DFT results

Crystal  Symmetry  experimental value  Theory  Result
monoclinic CaSeO3  P21, no. 4  -  r2SCAN  theoretical density 3.31 g/cm^3; formation energy with respect to competing phases 14 meV atom⁻¹; cohesive energy of the solid 4.65 eV atom⁻¹
Li2HfSe3  C2/m  -  r²SCAN+rVV10  theoretical density 5.89 g/cm^3; formation energy with respect to competing phases -44 meV atom⁻¹; cohesive energy of the solid 4.53 eV atom⁻¹
rhombohedral Ca3In(BO3)3  R-3, no. 148  -  the RPA on the volume (on r²SCAN's orbitals)  RPA atomic volume 11.53 Å³/atom
cubic Na3AsS4  I-43m, no. 217  -  r²SCAN+rVV10, harmonic  lowest zone-center optical phonon frequency from r2SCAN (imaginary modes shown as negative) 77 cm^-1; highest Γ-point phonon frequency without LO-TO splitting (r2SCAN) 402 cm^-1; r2SCAN frequency of the softest cell-doubling mode (imaginary shown as negative) -48 cm^-1; r²SCAN minimum phonon frequency (negative if imaginary, otherwise set to 0) -48 cm^-1; r²SCAN maximum phonon frequency ω_max 425 cm^-1
monoclinic Cu2MgSiSeS3  Cm, no. 8  -  r2SCAN  clamped-ion permittivity ε_∞ computed with the r2SCAN functional 6.34
CrO(PO4)  Pnma  -  r²SCAN+U+rVV10  heat of formation -2.06 eV atom⁻¹
tetragonal CaTi2Ir2  I4/mmm, no. 139  -  r2SCAN  magnetic moment 0.00 μ_B/atom
tetragonal Al2IrO6  P42/mnm, no. 136  -  r2SCAN  heat of formation -2.13 eV atom⁻¹
beta-GdH2  -  density = 7.08 g/cm³  r2SCAN  theoretical density 7.15 g/cm^3; formation energy with respect to competing phases -22 meV atom⁻¹; cohesive energy of the solid 3.64 eV atom⁻¹; DOS(E_F) 0.23 per eV per atom
tetragonal FeSbO4  I41md, no. 109  -  r²SCAN+U  atomic volume 11.1 Å³/atom
rhombohedral YInSe2  R-3m, no. 166  -  HSE06  calculated band gap 1.17 eV
orthorhombic La3FeO6  Cmc21, no. 36  -  r²SCAN+U  bulk modulus 123 GPa